First-principles data

Crystal, System, Theory, Remark, ¹⁷O quadrupole coupling constant (C_Q) [MHz], Asymmetry parameter η of the electric field gradient tensor
a-InGaZnO4 model prepared by cooling at 270 K/ps, "O atom (bonded to 2 Ga and 1 Zn; 3.69 Å from the defect) at interstitial H (charge -1; as a hydroxyl; nearest metals Ga at 2.5 Å, In at 2.7 Å, Zn at 3.0 Å, In at 3.4 Å and In at 3.5 Å)", DFT-r2SCAN, "such values missed their lab check; a learned potential made the glass; it may ionize in a larger cell; metals trap two of the electrons, and in HSE06 such forms are almost never as stable as charge +1", 4.58, 0.41